Calculated properties

| Crystal | Space group | System | Theory | Remark | Result |
|---|---|---|---|---|---|
| Ge-Ge bond-breaking attack of OH⁻(aq) on the GeH₂(GeH₃)-GeH₃ cluster model of germanium | - | 4 further explicit waters, etchant at 1 mol/L, direct path with no adduct | PBE0-D3(BJ)/SMD//B3LYP-D4 | this method missed its lab check; ωB97M-V's barriers for Ge and SiGe are far above those from measured etch rates | overall free-energy barrier ΔG‡ (25 °C, largest climb from the reactants or any earlier minimum) 105.9 kJ mol⁻¹; per-bond log10 TST rate (rate in s⁻¹) for 1 M etchant at T = 25 °C -5.8 |
| 1H-MoSe₂ monolayer, free-standing, with one top-side Se point vacancy and one Nb atom | - | where it lands from below | r2SCAN+rVV10 | this method missed its lab check | z coordinate relative to the sheet's mid-plane -3.11 Å |
| α-cristobalite SiO₂(101) surface with 4.9 single silanol groups per nm² | - | Cl atom (in Cl2HO3Si; bonded to Si; one of 2 alike) of the adsorbed product of the step O-SiHCl2* + O3 → O-SiCl2(OOOH)* (earlier: SiHCl3 binds at O-H and loses Cl as HCl), coverage 0.61 per nm² | r2SCAN ΔSCF on r2SCAN+rVV10 geometries | its lab check passed, but had no case like this; the product may have lower forms | Cl 2p3/2 BE (vs. E_vac of the adsorbate-free surface, one-point calibration to experiment) 206.07 eV |
| the reaction Ti(CH3CH(CH3)O)4* + H* → Ti(CH3CH(CH3)O)3* + CH3CH(CH3)OH* on Si-terminated C54-TiSi2(111) | - | - | RPBE//rev-vdW-DF2 | this method puts whole depositions too far uphill | reaction energy with each species adsorbed separately 0.34 eV |
| ordered Mg₀.₅Zn₀.₅O | Pmc2₁, #26 | chlorine replacing oxygen (Cl_O), an ordered alloy, on the 2a site with 2 Mg + 2 Zn neighbours at a mean 1.98 Å | DD-RSH-CAM + a hydrogenic model with r2SCAN's band mass | the host's gap may be too wide; this method missed its lab check | (1+/0) CTL above the VBM 5.65 eV; (1+/0) CTL below the CBM 0.08 eV |
| c-[CH(O)CHCH₂CH₂CHCH]* + O* → c-[CH(O)CHCHCH₂CHCH]* + OH* on Rh(100) | - | - | rev-vdW-DF2 | this method missed its lab check | energy barrier measured from the isolated adsorbed reactants 1.33 eV |
| I/Nb(110) with 6.5 I atoms nm⁻² adsorbed on the originally clean surface | - | reaction HI(g) → I(surface) + 1/2 H2(g), 0.92 nm² cell | RPBE//r2SCAN+rVV10 | r2SCAN+rVV10 missed its lab check | mean energy change of the reaction on going from zero to this coverage -2.03 eV |
| reaction Ir(C2H4)2(Cp)* + O* → Ir(cyclo[CCHCHCHCH])(C2H4)2* + OH* on Ir(111) | - | - | harmonic transition-state theory on rev-vdW-DF2 | this method missed its lab check on barriers; an adsorbate's ring lies on the surface, and has nearly left its metal; a lower path, on which other bonds change too, may exist | log10 k_b (s⁻¹ per site, unit coverages) at 300 °C -13.2 |
| AlAs | F-43m | Zn on Al's site at the As core of the 90° Shockley partial, Burgers vector 1/6⟨112⟩, line along ⟨110⟩, glide plane (111), core structure: glide set, with the double-period reconstruction, one defect per 16.1 Å of line | r2SCAN | - | distance between zinc and its closest atom in the bulk, charge -1 2.45 Å; Lowdin charge of Zn, bulk defect in charge state -1 1.26 e |
| O-deficient site (V_O) with 2 H added, close to the a-HfO₂/a-SiO₂ interface | - | 1.2 Å into the amorphous HfO2 from interface 1 | TASK | one site in one model; the same calculation in HSE06 missed its lab check | thermodynamic transition level ε(+2/0) relative to the valence band maximum of amorphous HfO₂ 2.80 eV |
| hydroxylated hexagonal La2O3(0001), with 10.0 OH per nm² | - | reaction OH* + AcOH → OAc* + H2O (surface group's replacement), 1.20 nm² cell | r2SCAN+rVV10 | the product isn't quite the equation's | change in the reaction energy on including ZPE, for separated reactants going to separated products -0.06 eV |
| SiO2 on Si(110) | - | Si atom (bonded to 2 O at 1.62 Å and 2 Si at 2.32 to 2.35 Å; bonded to the added O; 1.0 Å into the Si from the interface) at interstitial O (charge 0; 0.3 Å into the Si from the interface) in a stack | HSE06 | one small model of the interface | ground-state IAO charge of Si 1.03 e |
| thermal ALD growth of CoSi on Co,Si-terminated CoSi (100) with Co(N,N'-diisopropylacetamidinate)2 as the first reactant and Si₂H₆ as the second | - | doses: 10 Pa for 2 s then 100 Pa for 10 s, with 5 s purges, iPr-amd: N,N'-diisopropylacetamidinate | a mean-field microkinetic model on optB88-vdW//rev-vdW-DF2 (worse than guessing on published processes) | this model missed its lab check; growth from the precursor alone may be false; the precursor already loosens a ligand as it lands; the model has no sink for the precursor's carbon, so any that stays limits growth; self-limited growth, off the film's composition, with solid Si3N4 favoured | net areal density of Co atoms added per cycle at 300 °C 1.2 atoms/nm²; net areal density of Si atoms added per cycle at 300 °C 2.5 atoms/nm² |
| β-Si3N4 | P63/m | vacancy of Si next to interstitial H, net spin 1 μB at charge -2 and 0 μB at charge -3 | HSE06 | one charge is never the lowest (negative U); from an extrapolated curve; such barriers missed their lab check, and real ones can be far lower | classical thermal barrier for hole capture from the 1D configuration-coordinate model, starting charge state -3 2.30 eV |
| ZrO₂ with the antipolar Pbca structure | - | clamped to the polar phase's (101) plane at 0% biaxial strain, in its own lowest orientation | PBEsol | not checked against measurements | smallest of the three pseudocubic lattice parameters 5.051 Å; second-longest pseudocubic lattice parameter 5.068 Å; longest pseudocubic lattice parameter 5.242 Å |
| HfZrO4 | Pc | Ga on Hf's site next to W on Hf's site, polar orthorhombic phase, Hf and Zr in alternate (001) planes, charge 0, spin 1/2, about C1 symmetry, nucleus: W with 7 O at 1.89 to 2.28 Å, part of the defect and with the most spin | HSE06 | transition-metal guests' couplings missed their lab check; much of the isotropic part may be the PAW potential's error; the PAW potential made test molecules' isotropic parts too large; the orbital term is left out, and may be large; the isotropic part lacks core polarization; in a test radical the isotropic part was over 25% off the all-electron value | isotropic component of the ¹⁸³W hyperfine interaction -179 MHz |